DFT results

Ge-site Ga (Ga_Ge) in cristobalite-like germanium(IV) selenide (space group I-42d, #122) was studied in r2SCAN+rVV10, where its Ga–Se nearest-neighbour bond length for charge +1 equals 2.30 Å, its Ga off-site displacement, q = +1 equals 0.80 Å, its Ga–Se nearest-neighbour bond length for charge 0 equals 2.38 Å, its Ga off-site displacement, q = 0 equals 0.16 Å, its Ga–Se nearest-neighbour bond length for charge -1 equals 2.40 Å and its Ga off-site displacement, q = -1 equals 0.01 Å. Within r2SCAN+rVV10, Sb-site Ga (Ga_Sb) in orthorhombic diantimony triselenide (Wyckoff 4c, CN = 5 (Se), d_avg = 2.84 Å) is found to have a Ga–Se nearest-neighbour bond length for charge 0 of 2.38 Å and a Ga off-site displacement, q = 0 of 0.78 Å.